Simulation summary

Q: What does revPBE give for a 2D slab of SnPbO2 (+0.75% uniaxial strain along a shortest lattice vector) (remark: doubtful)?
A: The electron affinity is 3.03 eV.

Task: estimate the DFT-r2SCAN result for a 2D slab of InSbTe3 (remark: doubtful).
Answer: electron affinity 4.54 eV